1. monoclinic Bi6S2Te7 [#12], -3% isotropic strain within the (100) plane: rev-vdW-DF2 energy relative to the unstrained structure 13.67 meV per atom, ⟨σ∥⟩ (tension positive) -1.009 GPa
2. cubic Zr4Cu3Ni5Sn4 [#215]: r²SCAN+rVV10 cell volume per atom 15.6 Å³ per atom